Computed values

Calculations on Zn-site Sb in stannite ZnCu₂GeSe₄ (1 out of 4) with HSE06 hybrid DFT yield a calculated HOMO-LUMO energy gap ΔE_HL of 0.000 eV.

With DFT (PBEsol), we obtain for a (0001) film of V3Ru2Fe2 (about 12 Å thick (on the ordered crystal's own axes)) (remark: doubtful) a work function φ of 4.5 eV.

With PBEsol+DMFT, we obtain for a neutral Ti vacancy (site 3 of 3) in Cr2Ti3NbN6 in P3m1 (48-atom cell) a largest long-lived d-shell local moment in the paramagnetic state of 2.626 μ_B and a maximum equal-time d-shell moment of 2.909 μ_B.

With HSE06 hybrid DFT, we obtain for TaHfVO₆ (100) in P4₂nm (7.1 Å thick film) a net spin moment of 0.2 μ_B/atom.

With HSE06@PBE, we obtain for LaSO (110) in Cmce (10.7 Å thick film) a calculated smallest direct gap of 2.996 eV.

Calculations on PtSeTe (001) in P2₁/m (13.6 Å thick film) with r2SCAN meta-GGA yield a work function φ of 5.0 eV.

With r2SCAN meta-GGA, we obtain for a neutral Ba vacancy (9-fold site) in Ru₂Ba₃O₇ in I4/mmm (simulation box of 24 atoms) a density of electronic states g(E) within roughly 0.4 eV on either side of the Fermi level of 0.228 states/eV per atom, a DOS spin polarization near E_F of -64.15 % and a maximum spin magnetic moment on a single atom of 1.541 μ_B.

Calculations on GaCo₂Sc₃ in P4/mmm with DFT (PBEsol) yield a density of electronic states g(E) within roughly 0.4 eV on either side of the Fermi level of 0.562 states/eV per atom, a DOS spin polarization near E_F of 10.68 % and a maximum spin magnetic moment on a single atom of 0.515 μ_B.

With DFT-LDA, we obtain for the (100) surface of Ni2AuZn in Pmmn (4.2 Å film) (remark: doubtful: it includes the strain energy of another functional's geometry) a surface energy of 2.2 J/m^2.

Calculations on PdRbF₆ in R3̄m with r2SCAN meta-GGA yield a calculated E_g of 0.0 eV.

With DFT (PBEsol), we obtain for the (110) surface of Fe3Pd5 in P4/mmm (3.8 Å film) a mean nearest-neighbour distance of 2.509 angstrom, a film thickness (nucleus to nucleus) of 1.912 angstrom and a closest atom–atom distance of 2.497 angstrom.

Calculations on In2Al2NP3 in Amm2 with r2SCAN meta-GGA yield a volume of 20 Å3/atom.

Calculations on MnTaTi₂ in P4/mmm with HISS yield a density of electronic states g(E) within roughly 0.2 eV on either side of the Fermi level of 0.484 states/eV per atom and an average electron speed at the Fermi level of 4.544 10⁵ m/s.

Calculations on Fe substituting for Rh in HfRhCoIn in I-4m2 (1 in 8) with PBEsol+DMFT yield a largest long-lived d-shell local moment in the paramagnetic state of 0.667 μ_B and a maximum equal-time d-shell moment of 1.796 μ_B.

With r2SCAN meta-GGA, we obtain for Sc5SbSe4 in Immm a volume of 21 Å3/atom.

With DFT (PBEsol), we obtain for the (10-11) surface of Ta6Co7 in R-3m (12.3 Å film) a density of electronic states g(E) within roughly 0.2 eV on either side of the Fermi level of 1.275 states/eV per atom.

With r2SCAN+D3(BJ), we obtain for Zn₂Ag₂Ca (100) in I4/mmm (6.3 Å thick film) (remark: doubtful: it includes the strain energy of another functional's geometry) a surface energy of 1.1 J/m^2.

With OFR2, we obtain for PdIr₂Y₄ in R3̄m (remark: doubtful: it includes the strain energy of another functional's geometry) a heat of formation of -0.8 eV atom⁻¹.

With r2SCAN+rVV10, we obtain for Fe-site Ga in FeLiPO₄ in Cmcm (1 out of 4) a total spin moment per cell of 11 μ_B and a maximum spin magnetic moment on a single atom of 3.426 μ_B.

Calculations on ordered Si₀.₅Sn₀.₅ (100) in Pmna (H-passivated thin film, t = 4.2 Å) with DFT (PBEsol) yield an E_vac − E_CBM of 3.3 eV.

With HSE06 hybrid DFT, we obtain for Al₃Pd (100) in Pnma (13.4 Å thick film) a work function φ of 4.1 eV.

With r2SCAN meta-GGA, we obtain for CoIr₂ in I4/mmm a volume of 13 Å3/atom.

Calculations on a neutral Cu interstitial in GaBaNaF₆ in P312 (simulation box of 27 atoms) with optB88-vdW yield a total spin moment per cell of 1 μ_B and a maximum spin magnetic moment on a single atom of 0.414 μ_B.

Calculations on Cu₅Ta (110) in P4/mmm (3.8 Å thick film) with r2SCAN meta-GGA yield a density of electronic states g(E) within roughly 0.2 eV on either side of the Fermi level of 0.665 states/eV per atom.

With DFT (PBEsol), we obtain for Cu₂AgPSe₄ (100) in I4̄2m (8.6 Å thick film) an ionization potential (IP) of 5.2 eV.

With HSE06 hybrid DFT, we obtain for Ga-site Ir in GaV₂C MAX phase (dopant: Ir, 12.5%) a density of electronic states g(E) within roughly 0.4 eV on either side of the Fermi level of 0.373 states/eV per atom.

Calculations on a neutral Mn vacancy in Rh₂MnMg in P4/mmm (32-atom supercell, referenced to the pure elements) with PET-OMat-S (machine-learned potential) yield a formation energy E_f of 2.2 eV.

With HSE12s, we obtain for Re substituting for Al in Nb2AlC MAX phase in P63/mmc (1 in 8) a density of electronic states g(E) within roughly 0.4 eV on either side of the Fermi level of 0.356 states/eV per atom.

With HSE06+D3(BJ), we obtain for a neutral Ir vacancy in CuIrCl6 in C2/m (32-atom cell, from the pure elements) (remark: doubtful: it includes the strain energy of another functional's geometry) a formation energy E_f of 6.3 eV.

With r2SCAN meta-GGA, we obtain for a neutral Fe-on-Mn antisite defect in Fe₂MnTi₃ in P4/mmm (24-atom supercell, referenced to the pure elements) (remark: doubtful) a formation energy E_f of -0.2 eV.

With HSEsol, we obtain for Ge-site Ga in Ti₂Hf₃Ge₃ in P6₃/mcm (1 out of 12) a density of electronic states g(E) within roughly 0.4 eV on either side of the Fermi level of 0.384 states/eV per atom.

With BEEF-vdW, we obtain for InFe₂Ti in P4/mmm a net spin moment of 0.2 μ_B/atom.